Simulation summary

marcasite-type osmium diphosphide / r²SCAN / shear modulus G 171.6 GPa / modulus of elasticity 410 GPa
SrCaCu4S4 (P-3m1) / r²SCAN+rVV10 / volume per atom 17.6 Å³ per atom
K2Sn2Se5 (C2/c) / HSE / calculated smallest direct band-gap energy E_g,dir 1.85 eV
hexagonal LiBaMnO₄ (P6₃, No. 173) / GGA-PBE / crystal density 4.04 g/cm^3 / energy above the convex hull of competing phases 15 meV per atom / E_coh 5.01 eV/atom